[HSE06 on r2SCAN geometries] amorphous In-Ga-Zn-O (In:Ga:Zn = 1:4:1), O atom (bonded to 2 In, 1 Ga and 1 Zn; 3.54 Å from the defect) at an O vacancy (charge +2; the missing O was bonded to 3 Ga; nearest metals Ga at 2.4 Å, Ga at 2.7 Å, Ga at 2.9 Å, Ga at 3.3 Å and Ga at 3.5 Å) (remark: such values missed their lab check; a learned potential made the glass; the sign means little, as η is near 1): C_Q (e²qQ/h) of ¹⁷O = -2.33 MHz